Calculated properties

When the dissociation C2H4O2 ⇌ C2H3O2⁻ + H⁺ in water (ligand, in any protonation state: acetate) is calculated with ωB97M-V/SMD//B3LYP-D4 with 12 explicit outer waters (remark: the method's mean absolute error on like measurements is 1.1 log units), the pKa value at 25 °C is 3.6 and the standard Gibbs free energy of reaction at 25 °C is 20.8 kJ/mol.
When a C atom (in C5HF6O2; bonded to O and 2 C; one of 2 alike) of reacted hexafluoroacetylacetone (enol) (split into C5HF6O2 (on Hf) and H (on O)) on monoclinic HfO2(-111) hydroxylated to 2.3 bridged and 2.3 terminal OH groups/nm² (at a coverage of 0.76/nm²) is calculated with HSE06 ΔSCF on r²SCAN+rVV10 geometries (remark: its lab check passed, but had no case like this; other products may be lower; less sure, as electrons probably drifted into a level that the hole pulls down), the C 1s core-level binding energy (CLBE, from the surface's pre-adsorption vacuum level, aligned to one measured peak) is 293.13 eV.